We ran HSE06 hybrid DFT on ordered CdS$_{0.25}$Se$_{0.25}$Te$_{0.5}$ (P-4m2, #115) and found that its calculated band gap is 1.43 eV.
We ran TASK on ZrAl$_4$GeS$_{10}$ (Amm2, #38) (-0.5% (100) biaxial strain) and found that its calculated band gap is 1.18 eV.
We ran GGA-PBEsol on sodium copper fluoride (Na$_2$CuF$_4$) (P2$_1$/c, #14) (+2.4% biaxial strain in (010), no Poisson relaxation) and found that its calculated band gap is 0.96 eV.
When ordered In$_{0.6}$Al$_{0.4}$P$_{0.2}$Sb$_{0.8}$ (C2, #5) (-3% (001) biaxial strain) is calculated with GGA-PBEsol, the calculated band gap is 0.63 eV.